Computed values

DFT-r2SCAN run on MgZnCdO3 [Cm, #8] (remark: doubtful: it includes the strain energy of another functional's geometry) finished: alloy formation enthalpy from the Cm parent compounds MgZn2O3 and MgCd2O3 = 7.284 meV per atom